## double perovskite Ba₂TmRuO₆
r²SCAN results
Ru–O nearest-neighbor distance: 1.96 Å
Tm–O nearest-neighbor distance: 2.19 Å
Ba–O nearest-neighbor distance: 2.93 Å

## Cu₃PdBr₈ [C2/m]
r2SCAN+rVV10 results
Cu–Br nearest-neighbor distance: 2.41 Å
Pd–Br nearest-neighbor distance: 2.44 Å

## TlErIn₂Br₆ [R3]
r2SCAN+rVV10 results
Er–Br nearest-neighbor distance: 2.75 Å
Tl–Br nearest-neighbor distance: 3.17 Å
In–Br nearest-neighbor distance: 3.19 Å

## Na₃Zn₂RhO₆ [C2/m]
r²SCAN results
Rh–O nearest-neighbor distance: 1.98 Å
Zn–O nearest-neighbor distance: 2.11 Å
Na–O nearest-neighbor distance: 2.32 Å

## HfTi₄Ta₃N₈ [R-3m]
r²SCAN results
Ti–N nearest-neighbor distance: 2.13 Å
Ta–N nearest-neighbor distance: 2.19 Å
Hf–N nearest-neighbor distance: 2.21 Å

## LaRh₂Sn [Pmmn]
r²SCAN results
Rh–Sn nearest-neighbor distance: 2.67 Å
La–Rh nearest-neighbor distance: 2.99 Å

## TaIrB [Pmma]
r²SCAN results
B–B nearest-neighbor distance: 1.90 Å
Ir–B nearest-neighbor distance: 2.27 Å
Ta–B nearest-neighbor distance: 2.45 Å

## LaRhGa2Al4 [P4/mmm]
r²SCAN results
Ga–Ga nearest-neighbor distance: 2.44 Å
Rh–Al nearest-neighbor distance: 2.52 Å
La–Ga nearest-neighbor distance: 3.24 Å

## MnRhP [Pnma]
r²SCAN results
Rh–P nearest-neighbor distance: 2.29 Å
Mn–P nearest-neighbor distance: 2.50 Å

## MgIrB [P-6m2]
r²SCAN results
Ir–B nearest-neighbor distance: 2.02 Å
Mg–Ir nearest-neighbor distance: 2.85 Å

## CoSi (cobalt monosilicide) [Pnma]
r²SCAN results
Co–Si nearest-neighbor distance: 2.27 Å

## Sr2CuO2Cl2 [I4/mmm]
r2SCAN+U results
Cu–O nearest-neighbor distance: 1.99 Å
Sr–O nearest-neighbor distance: 2.60 Å
Cu–Cl nearest-neighbor distance: 2.86 Å

## Ba5Si3F [I4/mcm]
r²SCAN results
Si–Si nearest-neighbor distance: 2.39 Å
Ba–F nearest-neighbor distance: 2.65 Å
Ba–Si nearest-neighbor distance: 3.44 Å

## KPuMo₂O₈ [P-3m1]
r²SCAN results
Mo–O nearest-neighbor distance: 1.72 Å
Pu–O nearest-neighbor distance: 2.32 Å
K–O nearest-neighbor distance: 2.85 Å

## YPt₃Ge [P4mm]
r²SCAN results
Pt–Ge nearest-neighbor distance: 2.35 Å
Y–Pt nearest-neighbor distance: 2.89 Å

## Nb3Ir2Pt [P4/mmm]
r²SCAN results
Nb–Ir nearest-neighbor distance: 2.77 Å
Pt–Pt nearest-neighbor distance: 2.84 Å

## Ba₄BiIr₃O₁₂ [C2/m]
r²SCAN results
Ir–O nearest-neighbor distance: 1.92 Å
Bi–O nearest-neighbor distance: 2.23 Å
Ba–O nearest-neighbor distance: 2.68 Å

## La₂Rh₄Ge₃As [P-4m2]
r²SCAN results
Rh–As nearest-neighbor distance: 2.48 Å
Rh–Ge nearest-neighbor distance: 2.48 Å
La–Ge nearest-neighbor distance: 3.23 Å

## HfRhSn [P-62c]
r²SCAN results
Rh–Sn nearest-neighbor distance: 2.68 Å
Hf–Rh nearest-neighbor distance: 2.81 Å

## Cu₁₃MoSi₃S₁₆ [P-43n]
r²SCAN results
Si–S nearest-neighbor distance: 2.15 Å
Mo–S nearest-neighbor distance: 2.26 Å
Cu–S nearest-neighbor distance: 2.27 Å

## La4Pt [I4/m]
r²SCAN results
La–Pt nearest-neighbor distance: 3.13 Å

## Tl₂SrFe₃F₁₂ [C2/m]
r2SCAN+U results
Fe–F nearest-neighbor distance: 1.91 Å
Tl–F nearest-neighbor distance: 2.53 Å
Sr–F nearest-neighbor distance: 2.54 Å

## Ni₁₂Al₃Ge [P4/mmm]
r²SCAN results
Ni–Al nearest-neighbor distance: 2.49 Å
Ni–Ge nearest-neighbor distance: 2.49 Å
Ni–Ni nearest-neighbor distance: 2.49 Å

## C3H3O2N4I [P-1]
r2SCAN+rVV10 results
C–H nearest-neighbor distance: 1.09 Å
O–N nearest-neighbor distance: 1.22 Å
N–N nearest-neighbor distance: 1.30 Å
C–N nearest-neighbor distance: 1.35 Å
C–I nearest-neighbor distance: 2.06 Å

## RbYCoCl₆ [C2]
r2SCAN+U+rVV10 results
Co–Cl nearest-neighbor distance: 2.46 Å
Y–Cl nearest-neighbor distance: 2.63 Å
Rb–Cl nearest-neighbor distance: 3.23 Å

## NiAuZn [Cm]
r²SCAN results
Ni–Zn nearest-neighbor distance: 2.48 Å
Ni–Au nearest-neighbor distance: 2.59 Å
Au–Zn nearest-neighbor distance: 2.62 Å

## La₁₀Ge₃Bi₃ [P-62m]
r²SCAN results
La–Ge nearest-neighbor distance: 3.17 Å
La–La nearest-neighbor distance: 3.18 Å
La–Bi nearest-neighbor distance: 3.23 Å

## LiMn₃(HSeO₃)₆(SeO₃)₂ [R-3]
r2SCAN+U results
H–O nearest-neighbor distance: 1.00 Å
Se–O nearest-neighbor distance: 1.67 Å
Mn–O nearest-neighbor distance: 1.91 Å
Li–O nearest-neighbor distance: 2.15 Å

## LaCo₃Ge₂ [P6₃/mmc]
r²SCAN results
Co–Ge nearest-neighbor distance: 2.37 Å
Co–Co nearest-neighbor distance: 2.48 Å
La–Ge nearest-neighbor distance: 3.08 Å

## Ni(H₃PO₄)₂(H₂PO₄)₂ [P-1]
r2SCAN+U+rVV10 results
H–O nearest-neighbor distance: 0.98 Å
P–O nearest-neighbor distance: 1.51 Å
Ni–O nearest-neighbor distance: 2.04 Å

## Pd7SnP2Te2 [I4/mmm]
r²SCAN results
Pd–P nearest-neighbor distance: 2.30 Å
Pd–Te nearest-neighbor distance: 2.72 Å
Pd–Sn nearest-neighbor distance: 2.79 Å

## AgHfF₅ [Immm]
r²SCAN results
Hf–F nearest-neighbor distance: 1.97 Å
Ag–F nearest-neighbor distance: 2.33 Å